Relaxed structures from a DFT study of these cases:
- a Si dangling bond (backed by two Si and one Ge) with added F near the interface of nitrided SiO2 on Si0.75Ge0.25(110) strained to Si
- a Si dangling bond (backed by two Si and one Ge) near the interface of nitrided SiO2 on Si0.75Ge0.25(110) strained to Si

They can include metastable forms and reference structures, such as a clean host or a free molecule. Learned potentials proposed many of the starting structures, and made any amorphous part.

A periodic cell (FGe24H3N8O68Si131), relaxed in r2SCAN:
235
Lattice="10.8886 0 0 0 11.5491 0 -0.7137 -0.4219 31.6983" pbc="T T T"
Si 1.353 7.772 0.509
Si 2.527 5.64 0.673
Si 7.768 1.771 0.862
Si 7.965 5.509 0.92
Si 6.692 7.488 0.897
Si 2.817 9.54 0.875
Si 6.552 11.341 0.919
Si 7.963 9.45 1.012
Si 1.244 11.346 0.981
Si 2.345 1.882 1.073
Si 6.519 3.694 1.141
Si 1.075 3.854 1.093
Ge 10.798 7.604 2.607
Si 9.319 1.777 2.712
Si 3.784 5.719 2.736
Si 9.321 5.693 2.823
Si 3.789 1.741 2.931
Si 10.599 3.753 2.943
Ge 5.311 7.532 2.857
Si 3.962 9.496 2.888
Si 9.348 9.508 2.889
Si 5.231 11.425 2.87
Si 10.72 11.412 2.882
Ge 5.104 3.739 2.994
Si 7.953 1.803 4.676
Si 2.5 5.671 4.717
Si 1.136 7.564 4.717
Si 6.627 3.747 4.828
Si 1.147 3.752 4.797
Si 7.988 5.677 4.78
Si 6.607 7.549 4.849
Ge 2.523 9.49 4.796
Ge 7.974 9.498 4.839
Si 1.097 11.404 4.848
Si 6.592 11.454 4.783
Ge 2.471 1.78 4.883
Ge 9.287 1.783 6.684
Si 3.889 5.652 6.656
Si 9.328 5.69 6.711
Si 10.687 7.594 6.688
Ge 3.914 1.809 6.83
Si 5.288 3.758 6.754
Ge 10.704 3.754 6.762
Si 5.238 7.576 6.753
Si 3.902 9.503 6.76
Si 9.319 9.49 6.805
Si 5.284 11.405 6.756
Si 10.664 11.391 6.763
Ge 2.528 5.658 8.638
Si 1.145 7.604 8.639
Si 7.948 1.793 8.678
Si 1.162 3.708 8.726
Si 6.603 3.713 8.685
Ge 7.961 5.667 8.67
Si 6.572 7.604 8.701
Si 2.545 9.483 8.684
Si 7.967 9.497 8.73
Ge 1.155 11.424 8.711
Si 6.616 11.415 8.7
Si 2.526 1.82 8.77
Si 9.31 1.79 10.612
Si -0.182 3.683 10.643
Ge 5.236 3.732 10.64
Si 3.887 5.689 10.598
Si -0.164 7.628 10.616
Si 5.24 7.591 10.638
Si 3.85 9.469 10.643
Si -0.216 -0.123 10.669
Ge 5.231 -0.134 10.673
Si 3.842 1.803 10.704
Ge 9.372 5.662 10.654
Si 9.326 9.507 10.657
Si 7.947 1.79 12.536
Ge 2.493 5.67 12.531
Si 1.174 -0.13 12.575
Si 1.151 3.688 12.574
Si 6.6 3.691 12.589
Ge 7.942 5.662 12.634
Si 1.127 7.628 12.586
Si 6.556 7.597 12.584
Si 2.534 9.51 12.592
Ge 7.97 9.507 12.641
Si 6.588 -0.1 12.658
Si 2.53 1.78 12.657
Ge -0.169 -0.156 14.546
Ge 9.293 1.798 14.5
Si -0.234 3.745 14.461
Si 5.239 3.666 14.489
Ge 3.933 5.653 14.496
Si -0.214 7.594 14.535
Si 5.264 7.641 14.532
Si 3.903 9.553 14.522
Si 5.295 -0.12 14.647
Si 3.87 1.763 14.621
Si 9.341 5.668 14.569
Si 9.318 9.489 14.627
Si 1.11 3.725 16.345
Si 6.54 3.692 16.408
Si 2.501 5.597 16.378
Ge 1.273 7.618 16.41
Si 6.667 7.662 16.424
Si 2.431 1.817 16.518
Ge 7.937 1.786 16.529
Ge 7.914 5.641 16.506
Si 2.588 9.59 16.458
Si 1.114 -0.131 16.555
Si 8.078 9.516 16.638
Si 6.589 -0.2 16.677
Si 3.922 5.645 18.19
Si 5.224 7.566 18.22
Si 5.219 3.727 18.314
Si -0.145 3.789 18.299
Si 9.433 5.707 18.324
Si 9.374 1.869 18.424
Si -0.01 7.51 18.378
Si -0.233 -0.084 18.537
Si 3.751 1.792 18.454
Si 3.803 9.385 18.462
Si 5.077 -0.104 18.561
Si 9.478 9.382 18.61
O 0.976 3.993 19.509
O 6.337 4.038 19.522
O 3.198 5.857 19.655
O 5.971 7.457 19.681
O 2.742 8.912 19.651
O 0.738 0.217 19.832
F 8.463 1.936 19.755
O 9.056 5.944 19.937
N 0.651 7.101 19.986
O 8.625 9.048 19.988
O 5.626 0.394 20.087
N 3.165 1.427 20.116
Si 1.669 1.053 20.85
Si 1.853 8.08 20.751
Si 4.627 1.294 21.049
Si 10.284 6.349 20.963
Si 1.058 3.922 21.136
Si 6.012 4.054 21.121
O 4.975 2.848 21.325
Si 3.449 5.694 21.251
Si 5.922 7.146 21.264
O 0.891 2.348 21.477
N 5.191 5.56 21.542
Si 8.547 8.472 21.512
O 1.112 9.254 21.601
O 2.521 4.426 21.664
N -0.216 4.887 21.807
O 7.426 7.332 21.751
O 7.339 3.602 21.944
N 2.822 7.173 21.913
O 9.841 7.582 21.93
O 2.012 0.13 22.118
O 5.139 8.316 22.079
O 8.301 9.772 22.414
O 4.674 0.662 22.528
O 8.249 0.916 22.562
Si 1.714 10.233 22.732
Si 7.814 2.441 23.003
Si 3.811 8.14 22.991
O 3.084 9.555 23.269
Si 10.021 4.508 23.374
Si 8.047 11.039 23.362
O 9.192 3.106 23.576
Si 5.517 0.773 23.908
O 6.482 2.122 23.945
O 9.002 5.667 23.857
O 0.661 10.425 23.907
O 6.536 11.056 23.962
O 0.495 4.477 24.266
O 4.244 7.575 24.45
O 9.056 10.867 24.606
O 6.764 6.856 24.721
O 4.416 0.691 25.104
Si -0.331 10.63 25.134
Si 8.175 6.173 25.159
Si 5.346 6.987 25.489
Si 0.94 5.195 25.636
O 0.806 6.831 25.597
O 4.836 5.527 25.906
O 9.061 7.318 25.876
O 0.064 0.415 25.967
O 2.406 4.647 26.054
H 7.893 5.052 26.064
O -0.188 9.317 26.079
Si -0.351 7.729 26.357
Si 4.142 -0.065 26.511
O 4.964 10.114 26.501
O -0.227 4.769 26.68
Si 3.844 4.691 26.834
O 5.562 7.742 26.92
O 2.614 11.077 26.921
O 4.654 3.296 27.047
Si -0.424 0.812 27.456
O 8.976 0.172 27.603
Si 5.628 9.188 27.634
O 4.742 0.814 27.719
O -0.432 2.393 27.701
O 7.15 9.692 27.847
O -0.248 7.445 27.949
Si -0.171 3.943 28.051
Si 4.853 2.298 28.311
O 3.596 5.33 28.308
Si 1.903 10.744 28.355
O 0.619 0.153 28.516
O 1.502 9.198 28.608
Si 8.213 10.667 28.562
O 1.285 4.175 28.691
O 9.625 4.549 29.078
O 4.818 9.231 29.068
O 6.208 2.29 29.195
Si 0.714 7.882 29.166
O 9.353 9.729 29.219
O 3.639 2.699 29.284
Si 2.338 5.224 29.336
O 1.789 6.725 29.464
O 2.97 11.062 29.548
O 7.45 -0.01 29.69
O 8.614 2.389 29.976
Si 7.272 1.527 30.183
Si 4.01 10.018 30.253
Si 9.146 3.837 30.447
H 2.707 0.975 30.728
N -0.093 8.03 30.696
Si 9.683 9.344 30.75
Si 3.435 3.097 30.837
N 2.657 4.647 30.921
O 8.095 4.797 31.212
O 4.986 10.899 31.19
O 3.136 9.071 31.25
N 2.622 1.731 31.402
O -0.493 3.5 31.391
H 5.078 7.104 31.407
O 8.292 8.935 31.441
O 4.885 3.338 31.489
O -0.563 10.664 31.454

A periodic cell (FGe24H3N8O68Si131), relaxed in HSE06:
235
Lattice="10.8886 0 0 0 11.5491 0 -0.7137 -0.4219 31.6983" pbc="T T T"
Si 1.354 7.777 0.524
Si 2.519 5.644 0.686
Si 7.753 1.769 0.874
Si 7.964 5.511 0.93
Si 6.698 7.491 0.914
Si 2.817 9.543 0.892
Si 6.549 11.334 0.937
Si 7.968 9.451 1.039
Si 1.248 11.351 1.005
Si 2.345 1.89 1.079
Si 1.069 3.859 1.105
Si 6.514 3.698 1.157
Ge 10.8 7.606 2.619
Si 9.312 1.78 2.718
Si 3.778 5.724 2.745
Si 9.319 5.696 2.833
Si 3.789 1.746 2.936
Ge 5.311 7.534 2.869
Si 3.963 9.498 2.903
Si 9.353 9.512 2.909
Si 5.226 11.429 2.883
Si 10.717 11.42 2.896
Ge 5.101 3.747 3.013
Si 10.593 3.755 2.954
Si 7.95 1.807 4.681
Si 2.498 5.675 4.724
Si 1.134 7.566 4.729
Si 1.145 3.758 4.803
Si 6.629 3.753 4.841
Si 7.988 5.682 4.788
Ge 2.519 9.495 4.806
Si 6.588 11.46 4.792
Ge 2.469 1.784 4.888
Si 6.606 7.551 4.862
Ge 7.97 9.503 4.852
Si 1.093 11.409 4.858
Ge 9.283 1.787 6.687
Si 3.889 5.657 6.659
Si 9.327 5.697 6.715
Si 10.684 7.6 6.694
Ge 3.915 1.815 6.835
Si 5.289 3.765 6.761
Ge 10.702 3.759 6.768
Si 5.236 7.581 6.761
Si 3.903 9.508 6.766
Si 9.317 9.494 6.814
Si 5.283 11.409 6.762
Si 10.66 11.395 6.77
Ge 2.526 5.664 8.638
Si 1.143 7.612 8.64
Si 7.946 1.798 8.68
Si 1.16 3.712 8.73
Si 6.601 3.717 8.69
Ge 7.959 5.674 8.672
Si 6.57 7.611 8.706
Si 2.544 9.487 8.687
Si 7.965 9.503 8.735
Ge 1.155 11.429 8.715
Si 6.615 11.42 8.703
Si 2.525 1.826 8.773
Si 9.308 1.795 10.61
Si -0.184 3.685 10.645
Ge 5.232 3.738 10.642
Si 3.885 5.697 10.597
Si -0.165 7.637 10.615
Si 5.238 7.597 10.639
Si 3.847 9.472 10.643
Si -0.219 -0.118 10.67
Ge 5.226 -0.129 10.673
Si 3.837 1.809 10.705
Ge 9.374 5.668 10.655
Si 9.325 9.513 10.657
Si 7.945 1.796 12.529
Ge 2.488 5.677 12.527
Si 1.174 -0.125 12.571
Si 1.15 3.691 12.572
Si 6.6 3.694 12.588
Ge 7.941 5.667 12.633
Si 1.123 7.637 12.584
Si 6.553 7.602 12.582
Si 2.531 9.515 12.588
Ge 7.967 9.513 12.638
Si 6.585 -0.093 12.656
Si 2.528 1.785 12.656
Ge -0.17 -0.152 14.54
Ge 9.292 1.803 14.49
Si 5.236 3.669 14.483
Si -0.233 3.75 14.457
Ge 3.933 5.658 14.488
Si -0.219 7.599 14.53
Si 5.262 7.648 14.526
Si 3.902 9.559 14.513
Si 5.292 -0.116 14.642
Si 3.869 1.766 14.615
Si 9.341 5.672 14.566
Si 9.314 9.493 14.623
Si 1.113 3.727 16.339
Si 6.535 3.695 16.402
Si 2.498 5.6 16.367
Ge 1.273 7.624 16.4
Si 6.666 7.669 16.414
Si 2.587 9.597 16.445
Si 1.118 -0.126 16.546
Si 2.433 1.82 16.507
Ge 7.928 1.787 16.513
Ge 7.911 5.646 16.498
Si 8.074 9.522 16.63
Si 6.581 -0.199 16.67
Si 3.919 5.645 18.178
Si 5.215 7.569 18.204
Si 5.211 3.724 18.306
Si -0.148 3.794 18.286
Si 9.44 5.715 18.311
Si 3.747 1.79 18.447
Si 9.375 1.87 18.399
Si -0.009 7.518 18.372
Si 3.797 9.386 18.447
Si -0.229 -0.076 18.521
Si 5.067 -0.104 18.553
Si 9.479 9.39 18.594
O 0.952 3.993 19.51
O 6.323 4.035 19.512
O 3.195 5.859 19.639
O 2.737 8.914 19.632
F 8.472 1.929 19.731
O 5.953 7.462 19.666
O 0.723 0.239 19.822
O 9.068 5.941 19.922
N 0.65 7.109 19.977
O 8.625 9.061 19.968
O 5.61 0.388 20.078
N 3.158 1.422 20.103
Si 1.857 8.085 20.738
Si 1.662 1.06 20.842
Si 4.617 1.293 21.039
Si 10.284 6.357 20.952
Si 1.052 3.932 21.134
Si 5.998 4.051 21.107
Si 3.446 5.7 21.234
Si 5.915 7.147 21.244
O 4.959 2.849 21.303
O 0.9 2.358 21.476
N 5.186 5.562 21.522
Si 8.539 8.482 21.488
O 1.119 9.255 21.592
O 2.513 4.442 21.651
O 7.421 7.341 21.719
N -0.217 4.901 21.809
O 7.317 3.595 21.935
N 2.828 7.181 21.895
O 9.831 7.593 21.908
O 2.003 0.13 22.104
O 5.141 8.312 22.068
O 8.289 9.783 22.385
O 4.676 0.674 22.522
O 8.247 0.925 22.555
Si 1.718 10.234 22.721
Si 7.805 2.445 22.996
Si 3.815 8.143 22.976
O 3.091 9.558 23.247
Si 8.048 11.044 23.342
Si 10.012 4.519 23.372
O 9.178 3.12 23.561
Si 5.519 0.775 23.901
O 6.482 2.122 23.943
O 8.993 5.673 23.861
O 0.679 10.422 23.907
O 6.542 11.063 23.948
O 0.478 4.479 24.272
O 4.249 7.591 24.438
O 9.066 10.86 24.573
O 6.756 6.848 24.741
O 4.425 0.684 25.101
Si -0.331 10.616 25.119
Si 8.165 6.161 25.168
Si 5.333 7.001 25.491
Si 0.925 5.178 25.649
O 0.793 6.811 25.624
O 4.798 5.555 25.912
O 9.05 7.293 25.9
O 0.057 0.393 25.966
O 2.391 4.63 26.062
H 7.884 5.027 26.057
O -0.202 9.296 26.051
Si -0.364 7.718 26.367
Si 4.151 -0.053 26.517
O 5.005 10.15 26.536
O -0.233 4.737 26.693
Si 3.825 4.708 26.844
O 5.546 7.761 26.918
O 2.632 11.055 26.925
O 4.665 3.335 27.069
Si -0.42 0.788 27.457
O 8.984 0.146 27.61
O 4.711 0.856 27.715
O -0.433 2.367 27.715
Si 5.634 9.19 27.656
O 7.159 9.668 27.89
O -0.263 7.465 27.962
Si -0.178 3.916 28.064
Si 4.848 2.327 28.323
O 3.562 5.347 28.313
Si 1.917 10.728 28.357
O 0.634 0.136 28.506
O 1.51 9.187 28.619
Si 8.216 10.662 28.584
O 1.271 4.16 28.709
O 9.617 4.528 29.084
O 4.816 9.222 29.084
O 6.2 2.292 29.208
Si 0.703 7.886 29.18
O 3.641 2.729 29.299
Si 2.316 5.218 29.348
O 9.354 9.738 29.256
O 1.752 6.711 29.482
O 2.977 11.051 29.554
O 7.449 0.002 29.691
O 8.599 2.395 30.01
Si 7.26 1.53 30.196
Si 4.009 10.009 30.268
Si 9.138 3.842 30.463
H 2.695 0.986 30.728
N -0.091 8.038 30.717
Si 9.686 9.349 30.781
Si 3.428 3.108 30.852
N 2.647 4.654 30.935
O 8.092 4.81 31.222
O 4.99 10.877 31.207
O 3.13 9.076 31.268
N 2.612 1.739 31.403
O -0.506 3.512 31.411
H 5.092 7.118 31.421
O 4.87 3.343 31.516
O 8.3 8.938 31.474
O -0.558 10.665 31.484

A periodic cell (FGe24H4N8O68Si131, charge -1), relaxed in r2SCAN:
236
Lattice="10.8886 0 0 0 11.5491 0 -0.7137 -0.4219 31.6983" pbc="T T T"
Si 1.343 7.775 0.51
Si 2.523 5.645 0.67
Si 7.763 1.778 0.859
Si 7.963 5.516 0.919
Si 6.69 7.495 0.895
Si 2.811 9.541 0.872
Si 6.546 11.347 0.918
Si 7.961 9.459 1.009
Si 1.24 11.35 0.977
Si 2.341 1.887 1.073
Si 6.513 3.703 1.135
Si 1.07 3.859 1.089
Ge 10.792 7.61 2.601
Si 9.319 1.782 2.706
Si 3.781 5.727 2.72
Si 9.315 5.699 2.821
Si 3.784 1.749 2.928
Si 10.596 3.759 2.938
Ge 5.309 7.54 2.855
Si 3.955 9.501 2.881
Si 9.342 9.516 2.885
Si 5.221 11.433 2.863
Si 10.72 11.418 2.878
Ge 5.1 3.746 2.987
Si 7.949 1.805 4.665
Si 2.498 5.678 4.695
Si 1.13 7.573 4.709
Si 6.627 3.748 4.821
Si 1.146 3.758 4.792
Si 7.981 5.681 4.778
Ge 2.521 9.497 4.792
Ge 7.962 9.511 4.833
Si 1.097 11.414 4.845
Si 6.58 11.464 4.775
Ge 2.473 1.788 4.884
Si 6.601 7.556 4.851
Si 3.898 5.641 6.617
Ge 9.27 1.791 6.679
Ge 10.69 3.753 6.75
Si 9.327 5.697 6.702
Si 10.67 7.613 6.668
Ge 3.913 1.817 6.835
Si 5.301 3.757 6.753
Si 5.233 7.58 6.758
Si 3.902 9.515 6.756
Si 9.316 9.513 6.79
Si 5.285 11.415 6.756
Si 10.664 11.409 6.761
Ge 2.516 5.615 8.555
Si 1.137 7.592 8.603
Si 6.615 -0.113 8.706
Si 7.938 1.817 8.683
Si 1.152 3.689 8.706
Si 6.574 3.728 8.717
Ge 7.965 5.66 8.662
Si 6.607 7.615 8.689
Si 2.547 9.488 8.676
Si 7.974 9.521 8.72
Ge 1.163 11.425 8.707
Si 2.529 1.819 8.781
Si 9.315 1.798 10.616
Si -0.176 3.692 10.645
Ge 5.15 3.883 10.642
Si 3.739 5.907 10.603
F 2.621 7.379 10.602
Si -0.174 7.629 10.616
Si 5.327 7.634 10.641
Si 3.887 9.5 10.642
Si -0.213 -0.123 10.671
Ge 5.221 -0.085 10.675
Si 3.866 1.87 10.706
Ge 9.366 5.669 10.656
Si 9.323 9.51 10.658
Si 7.942 1.813 12.542
Si 1.183 -0.138 12.582
Si 2.533 1.771 12.649
Si 1.135 3.656 12.601
Si 6.573 3.702 12.558
Ge 2.477 5.611 12.619
Ge 7.946 5.652 12.646
Si 1.117 7.607 12.618
Si 6.593 7.607 12.6
Si 2.537 9.504 12.598
Si 6.588 -0.079 12.654
Ge 7.978 9.531 12.655
Ge 9.275 1.801 14.519
Si -0.247 3.736 14.483
Si 5.252 3.658 14.491
Ge 3.944 5.636 14.54
Si 5.261 7.64 14.529
Si 3.902 9.558 14.528
Ge -0.167 -0.142 14.553
Si 5.295 -0.117 14.647
Si 3.869 1.764 14.62
Si 9.343 5.671 14.582
Si -0.231 7.61 14.551
Si 9.315 9.509 14.646
Si 1.109 3.725 16.36
Si 6.542 3.684 16.414
Si 2.496 5.599 16.403
Ge 1.27 7.623 16.417
Si 6.662 7.662 16.425
Si 2.43 1.817 16.518
Ge 7.909 5.639 16.512
Si 2.59 9.593 16.469
Si 1.113 -0.13 16.567
Ge 7.933 1.781 16.554
Si 8.067 9.521 16.649
Si 6.581 -0.197 16.684
Si 3.915 5.647 18.204
Si 5.222 7.567 18.224
Si 5.213 3.725 18.313
Si -0.153 3.779 18.305
Si 9.433 5.704 18.326
Si -0.011 7.512 18.381
Si -0.241 -0.072 18.542
Si 3.748 1.792 18.453
Si 9.353 1.871 18.462
Si 3.804 9.386 18.473
Si 5.076 -0.1 18.564
Si 9.476 9.388 18.612
O 0.971 3.982 19.52
O 6.332 4.015 19.533
H 8.503 1.934 19.685
O 3.2 5.857 19.677
O 5.969 7.452 19.691
O 2.751 8.911 19.675
O 0.735 0.214 19.843
O 9.053 5.94 19.945
N 0.65 7.098 19.997
O 8.625 9.049 19.998
O 5.635 0.415 20.092
N 3.163 1.433 20.124
Si 1.853 8.074 20.759
Si 1.668 1.051 20.853
Si 10.284 6.344 20.964
Si 4.622 1.299 21.052
Si 1.057 3.916 21.142
Si 6.004 4.049 21.127
Si 3.446 5.689 21.267
Si 5.92 7.143 21.27
O 4.968 2.85 21.36
O 0.891 2.343 21.495
Si 8.548 8.466 21.514
N 5.193 5.556 21.558
O 1.11 9.246 21.614
O 2.517 4.423 21.681
N -0.219 4.881 21.813
O 7.423 7.331 21.763
O 7.346 3.583 21.931
N 2.817 7.168 21.931
O 9.838 7.573 21.94
O 2.017 0.126 22.121
O 5.138 8.31 22.093
O 8.305 9.764 22.424
O 4.675 0.654 22.529
O 8.241 0.913 22.547
Si 1.717 10.232 22.734
Si 7.811 2.436 23.007
Si 3.807 8.137 22.999
O 3.085 9.554 23.28
Si 10.019 4.502 23.374
Si 8.047 11.037 23.358
O 9.188 3.098 23.583
Si 5.515 0.768 23.906
O 8.993 5.655 23.862
O 0.666 10.432 23.911
O 6.483 2.117 23.95
O 6.539 11.055 23.964
O 0.489 4.473 24.271
O 4.238 7.575 24.463
O 9.058 10.886 24.602
O 6.76 6.854 24.721
O 4.415 0.688 25.104
Si -0.331 10.639 25.131
Si 8.171 6.174 25.16
Si 5.344 6.985 25.494
Si 0.935 5.2 25.635
O 0.801 6.836 25.592
O 4.84 5.523 25.91
O 9.057 7.325 25.865
O 0.065 0.422 25.967
O 2.404 4.654 26.049
H 7.891 5.061 26.076
O -0.195 9.323 26.074
Si -0.356 7.735 26.352
Si 4.138 -0.068 26.509
O 4.954 10.108 26.498
O -0.232 4.777 26.681
Si 3.841 4.689 26.833
O 5.566 7.741 26.923
O 2.607 11.08 26.915
O 4.644 3.289 27.04
Si -0.427 0.817 27.455
O 8.974 0.175 27.596
Si 5.625 9.189 27.634
O 4.74 0.81 27.715
O -0.436 2.399 27.695
O 7.146 9.7 27.839
O -0.258 7.451 27.942
Si -0.175 3.948 28.05
Si 4.847 2.296 28.309
O 3.596 5.329 28.305
Si 1.898 10.746 28.352
O 0.617 0.16 28.514
O 1.493 9.2 28.597
Si 8.21 10.673 28.559
O 1.285 4.175 28.679
O 9.623 4.554 29.076
O 4.815 9.23 29.065
O 6.205 2.292 29.186
Si 0.706 7.885 29.162
O 9.351 9.735 29.211
O 3.633 2.697 29.278
Si 2.335 5.225 29.332
O 1.783 6.727 29.442
O 2.969 11.061 29.54
O 7.445 -0.002 29.681
O 8.606 2.397 29.965
Si 7.266 1.533 30.185
Si 4.006 10.018 30.253
Si 9.143 3.841 30.446
H 2.704 0.979 30.726
N -0.1 8.032 30.687
Si 9.679 9.349 30.745
Si 3.431 3.1 30.833
N 2.653 4.65 30.912
O 8.092 4.803 31.206
O 3.127 9.07 31.239
O 4.983 10.901 31.182
N 2.618 1.736 31.398
O -0.493 3.498 31.38
H 5.082 7.112 31.4
O 8.284 8.946 31.427
O -0.562 10.668 31.442
O 4.885 3.342 31.475

A periodic cell (FGe24H4N8O68Si131, charge -1), relaxed in r2SCAN:
236
Lattice="10.8886 0 0 0 11.5491 0 -0.7137 -0.4219 31.6983" pbc="T T T"
Si 1.344 7.773 0.507
Si 2.525 5.644 0.672
Si 7.764 1.775 0.859
Si 7.962 5.513 0.921
Si 6.689 7.493 0.892
Si 2.812 9.54 0.872
Si 6.547 11.345 0.918
Si 7.961 9.456 1.007
Si 1.243 11.35 0.976
Si 2.344 1.887 1.073
Si 6.514 3.699 1.135
Si 1.072 3.857 1.088
Ge 10.793 7.607 2.59
Si 9.322 1.781 2.704
Si 3.783 5.723 2.726
Si 9.315 5.697 2.822
Si 3.783 1.746 2.931
Si 10.597 3.759 2.936
Ge 5.309 7.538 2.853
Si 3.956 9.501 2.884
Si 9.345 9.514 2.881
Si 5.223 11.432 2.865
Si 10.719 11.415 2.873
Ge 5.103 3.742 2.988
Si 7.96 1.805 4.667
Si 2.502 5.674 4.704
Si 1.132 7.568 4.692
Si 6.634 3.745 4.819
Si 1.141 3.76 4.794
Si 7.987 5.683 4.784
Si 6.61 7.56 4.843
Ge 2.514 9.498 4.79
Ge 7.97 9.511 4.831
Si 1.087 11.408 4.844
Si 6.589 11.465 4.774
Ge 2.461 1.783 4.882
Si 3.913 5.646 6.625
Si 10.674 7.615 6.645
Ge 9.28 1.789 6.686
Si 5.286 3.741 6.734
Si 9.322 5.7 6.719
Si 5.234 7.587 6.738
Si 3.907 9.518 6.746
Ge 3.901 1.804 6.83
Ge 10.699 3.76 6.762
Si 9.304 9.502 6.802
Si 5.291 11.411 6.75
Si 10.658 11.397 6.765
Ge 2.544 5.686 8.585
Si 1.15 7.653 8.556
Ge 1.145 -0.111 8.72
Si 7.943 1.787 8.687
Si 1.154 3.731 8.725
Si 6.581 3.697 8.672
Ge 7.906 5.665 8.652
Si 6.557 7.623 8.692
Si 2.546 9.512 8.663
Si 6.62 11.404 8.702
Si 2.506 1.837 8.768
Si 7.985 9.491 8.756
Si 9.318 1.762 10.618
Si -0.231 3.688 10.643
Ge 5.227 3.743 10.641
Si 3.88 5.702 10.599
F 1.001 5.935 10.607
Si -0.056 7.432 10.618
Si 5.235 7.597 10.639
Si 3.835 9.472 10.645
Ge 5.22 -0.131 10.674
Si 3.83 1.813 10.704
Ge 9.243 5.643 10.663
Si 9.4 9.39 10.654
Si 10.647 11.378 10.672
Si 7.943 1.784 12.537
Si 1.165 -0.115 12.571
Si 1.144 3.714 12.574
Si 6.577 3.672 12.604
Ge 2.512 5.703 12.583
Si 6.538 7.616 12.599
Si 2.536 9.542 12.616
Ge 7.99 9.5 12.614
Si 6.591 -0.111 12.657
Si 2.51 1.8 12.659
Ge 7.88 5.658 12.661
Si 1.131 7.681 12.664
Ge -0.176 -0.149 14.549
Ge 9.284 1.805 14.509
Si 5.234 3.649 14.512
Si -0.237 3.75 14.464
Ge 3.96 5.646 14.527
Si 3.906 9.567 14.543
Si 3.855 1.757 14.625
Si 9.336 5.678 14.564
Si -0.226 7.617 14.576
Si 5.26 7.651 14.553
Si 9.3 9.503 14.633
Si 5.299 -0.115 14.652
Si 1.104 3.732 16.355
Si 6.549 3.687 16.417
Si 2.504 5.597 16.389
Ge 1.277 7.62 16.433
Si 6.671 7.671 16.435
Si 2.416 1.816 16.52
Ge 7.945 1.787 16.549
Ge 7.915 5.646 16.508
Si 2.58 9.6 16.474
Si 1.098 -0.131 16.569
Si 6.589 -0.189 16.684
Si 8.074 9.528 16.65
Si 3.918 5.648 18.198
Si 5.222 7.571 18.225
Si 5.215 3.727 18.312
Si -0.151 3.784 18.304
Si 9.434 5.707 18.327
Si -0.009 7.513 18.389
Si -0.245 -0.069 18.549
Si 3.745 1.794 18.45
Si 9.355 1.877 18.464
Si 3.803 9.391 18.473
Si 5.078 -0.095 18.562
Si 9.478 9.39 18.615
O 0.973 3.985 19.52
O 6.332 4.015 19.535
H 8.498 1.946 19.682
O 3.201 5.857 19.672
O 5.963 7.457 19.695
O 2.751 8.913 19.675
O 0.737 0.214 19.844
O 9.054 5.942 19.947
N 0.651 7.098 20.002
O 8.624 9.046 19.998
O 5.637 0.421 20.089
N 3.164 1.434 20.123
Si 1.854 8.077 20.76
Si 1.669 1.053 20.854
Si 10.283 6.345 20.968
Si 4.623 1.301 21.051
Si 1.058 3.917 21.142
Si 6.004 4.051 21.128
Si 3.447 5.691 21.263
Si 5.92 7.145 21.273
O 4.966 2.852 21.361
O 0.893 2.344 21.495
Si 8.547 8.465 21.514
N 5.192 5.558 21.557
O 1.111 9.248 21.616
O 2.517 4.426 21.68
N -0.219 4.881 21.815
O 7.424 7.329 21.763
O 7.345 3.583 21.932
N 2.82 7.17 21.929
O 9.838 7.574 21.944
O 2.02 0.128 22.122
O 5.141 8.312 22.099
O 8.303 9.764 22.424
O 4.677 0.654 22.527
O 8.24 0.913 22.547
Si 1.719 10.234 22.735
Si 7.81 2.436 23.008
Si 3.808 8.138 23.001
O 3.085 9.555 23.282
Si 10.018 4.501 23.375
Si 8.047 11.037 23.358
O 9.188 3.097 23.584
Si 5.514 0.767 23.905
O 8.993 5.654 23.863
O 0.666 10.435 23.911
O 6.482 2.116 23.951
O 6.539 11.054 23.965
O 0.489 4.47 24.273
O 4.237 7.574 24.465
O 9.059 10.886 24.601
O 6.759 6.853 24.722
O 4.414 0.686 25.102
Si -0.331 10.639 25.131
Si 8.171 6.174 25.16
Si 5.343 6.985 25.494
Si 0.935 5.199 25.636
O 0.801 6.835 25.59
O 4.84 5.523 25.911
O 9.057 7.325 25.866
O 0.065 0.422 25.967
O 2.404 4.654 26.05
H 7.89 5.061 26.077
O -0.194 9.322 26.073
Si -0.356 7.735 26.351
Si 4.138 -0.069 26.508
O 4.955 10.108 26.498
O -0.231 4.778 26.683
Si 3.842 4.689 26.833
O 5.566 7.74 26.924
O 2.608 11.079 26.915
O 4.644 3.288 27.04
Si -0.427 0.817 27.456
O 8.975 0.175 27.596
Si 5.625 9.188 27.634
O 4.741 0.809 27.715
O -0.436 2.399 27.696
O 7.147 9.699 27.84
O -0.256 7.45 27.941
Si -0.175 3.947 28.052
Si 4.848 2.295 28.309
O 3.597 5.327 28.306
Si 1.899 10.746 28.352
O 0.618 0.159 28.514
O 1.495 9.2 28.596
Si 8.211 10.672 28.559
O 1.285 4.175 28.682
O 9.622 4.553 29.077
O 4.816 9.23 29.065
O 6.206 2.29 29.186
Si 0.707 7.885 29.161
O 9.352 9.734 29.21
O 3.634 2.696 29.278
Si 2.336 5.225 29.333
O 1.784 6.727 29.442
O 2.97 11.06 29.54
O 7.446 -0.004 29.682
O 8.607 2.395 29.966
Si 7.266 1.531 30.185
Si 4.007 10.017 30.253
Si 9.144 3.839 30.447
H 2.708 0.979 30.728
N -0.098 8.031 30.686
Si 9.68 9.348 30.744
Si 3.433 3.1 30.833
N 2.655 4.65 30.913
O 8.094 4.8 31.209
O 3.129 9.069 31.24
O 4.984 10.901 31.182
N 2.619 1.737 31.398
O -0.49 3.496 31.378
H 5.083 7.108 31.396
O 8.285 8.946 31.425
O -0.559 10.668 31.44
O 4.887 3.343 31.474
